First-principles data

Compound & Space group & Theory & E$_{form}$ [eV/atom] & measured \\
\hline
Ba$_{2}$CaCl$_{6}$ & P-62m & r2SCAN+rVV10 & -2.9 & - \\
NaH & F-43m & r2SCAN+rVV10 & -0.2 & NaH (rock-salt, Fm-3m): formation enthalpy = -13.7 kcal/mol (298 K) \\